{"compound": "near-interface oxygen vacancy in the Al₂O₃/In-terminated InP(001) stack", "system": "0.1 Å into the amorphous Al2O3 from interface 1, the upper cation-terminated (001) face of InP against Al2O3, total charge 0, reaction: the O vacancy + H2 → 2 H on its cations", "method": "RPBE", "remark": "one path at one site in one model; not checked against measurements", "energy of the initial state relative to the neutral site alone and H2 in the gas [eV]": 1.16, "energy of the transition state relative to the neutral site alone and H2 in the gas [eV]": 2.11}